DFT results

ωB97M-V//r²SCAN+rVV10 predicts that the reaction Ru(EtCp)* + H2 → RuH* + EtCpH on amorphous Si3N4 with 4.3 NH2 and 4.3 NH per nm², carrying the product of N-H* + Ru(EtCp)(NC4H4) → N-Ru(EtCp)* + pyrrole (1.16 nm² periodic slab model) (remark: not checked against measurements; a lower path may exist; its edge-sharing tetrahedra may be unusually reactive; one patch of a glass that a learned potential made; the precursor's own reaction is doubtful; the saddle covers only part of the step; the slab has a lower form) has an activation barrier from the adsorbed state of 0.96 eV and a transition-state energy relative to the separated reactants of 0.84 eV.

rev-vdW-DF2//r²SCAN+rVV10 gives the reaction Mo(CO)2(NO)* + H2 → Mo(CO)(NO)(H2)* + CO on amorphous TiO2 with 4.1 OH per nm², carrying the product of O-H* + Mo(MeCp)(CO)2(NO) → O-Mo(CO)2(NO)* + MeCpH (1.46 nm² periodic slab model) (remark: not checked against measurements; one patch of a glass that a learned potential made) an activation barrier from the adsorbed state of 2.06 eV, a transition-state energy relative to the separated reactants of 1.76 eV, a ΔE_r for forming the adsorbed products from the non-interacting reactants of 1.33 eV, a reaction energy from the separated reactants to the separated products of 1.44 eV and a ΔE_des (gaseous product) of 0.11 eV.